Simulation summary

r²SCAN run on Re (No. 194), migration of the oxygen interstitial, highest-lying saddle-point configuration for oxygen migration in the [001] direction, 3-fold coordinated by rhenium finished: vibrational energy ħω of O in the fixed host (lower of two modes across the path) = 92 meV, vibrational energy ħω of O in the fixed host (higher of two modes across the path) = 92 meV
r²SCAN run on ZrB2 (No. 191), interstitial oxygen atom, lowest-energy site, O coordinated by 2 B finished: vibrational energy ħω of O in the fixed host (lowest of three modes) = 65 meV, vibrational energy ħω of O in the fixed host (middle of three modes) = 73 meV, vibrational energy ħω of O in the fixed host (highest of three modes) = 115 meV
r²SCAN run on Ti2AlN (No. 194), migration of the oxygen interstitial, rate-limiting saddle for three-dimensional diffusion, O bonded to 6 Ti, with host N atoms pushed off their ideal sites finished: vibrational energy ħω of O in the fixed host (lowest of three modes) = 54 meV, vibrational energy ħω of O in the fixed host (middle of three modes) = 58 meV, vibrational energy ħω of O in the fixed host (highest of three modes) = 69 meV
r²SCAN run on Mo2C (No. 60), one O atom captured by the C monovacancy, oxygen with 6 Mo in its first coordination shell finished: vibrational energy ħω of O in the fixed host (lowest of three modes) = 41 meV, vibrational energy ħω of O in the fixed host (middle of three modes) = 49 meV, vibrational energy ħω of O in the fixed host (highest of three modes) = 53 meV